Simulation summary

## wurtzite AlN containing 8.33 at.% lutetium relative to total cations, (0001) film at 0% biaxial strain, one quasi-random Al44Lu4N48 cell
GGA-PBEsol results
remark: not checked against measurements
lattice constant a: 3.165 Å
c: 5.016 Å